Computed values

rev-vdW-DF2 gives the reaction MoF3* → MoF2* + F* on Mo(321) (remark: this method missed its lab check) an activation barrier from the adsorbed reactant of 0.10 eV.

RPBE//rev-vdW-DF2 predicts that the dissociation of adsorbed Ru(C<sub>2</sub>H<sub>5</sub>)Cl(CO)<sub>3</sub> into adsorbed Ru(C<sub>2</sub>H<sub>4</sub>)Cl(CO)<sub>3</sub> and H on Ru(0001) (remark: a ligand is bound by another atom than usual; further bonds break past the saddle) has an activation barrier from the adsorbed reactant of 1.34 eV.